When the etch step (*O)SiF3 + Cl(g) → *O• + SiClF3(g) (Cl• breaking the last Si-O back bond, from the Si side; once the site has reacted with 1 HF) on amorphous SiO2 (4.1 F nm⁻²) (four-coordinate silicon site, initial bond distances 1.56, 1.56 and 1.57 Å to fluorine and 1.60 Å to oxygen, 1.45 nm² cell) is calculated with transition-state theory on ωB97M-V//r2SCAN+rVV10 (remark: r2SCAN+rVV10 missed its lab check on barriers; one patch of a glass that a learned potential made; one site of one small amorphous model; semilocal DFT tends to lower or remove radicals' barriers; the products lie above the transition state; the surface is metastable, as it has a lower form; without the halogen atom's spin-orbit coupling), the log10 of the rate of crossing the barrier in s⁻¹ (from the gas at 1 Torr, per free site, 25 °C) is -15.2, the log10 of the rate of crossing the barrier in s⁻¹ (from the gas at 1 Torr, per free site, 250 °C) is -7.0 and the log10 of the rate of crossing the barrier in s⁻¹ (from the gas at 1 Torr, per free site, 600 °C) is -2.6.